DFT results

crystal & space group & functional & result & experimental value \\
\hline
aluminum antimonide (AlSb) & F-43m & PBEsol & ε∞ (isotropic average) 12.01; n_avg (long-wavelength limit, mean over directions) 3.465; optical birefringence (extraordinary minus ordinary) 0.000 & electronic permittivity 10.24 (cubic), refractive index 3.2 (cubic, at 5000 nm) \\
Sr5MgO6 & C2/m & LDA (VWN) & theoretical min. direct gap 3.351 eV & - \\